[DFT (PBEsol)] monoclinic ordered MgS0.5Se0.5 (space group #8): volume = 24 Å3/atom
[DFT (PBEsol)] Ir7Ni (space group C2/m), -1.2% biaxial strain in the (100) plane: volume = 13 Å3/atom
[PBE+U] monoclinic In2NiO4 (space group #5): volume = 13 Å3/atom
[MACE-MPA-0 (machine-learned potential)] Nb2Si3C5 (space group P3m1): volume = 12 Å3/atom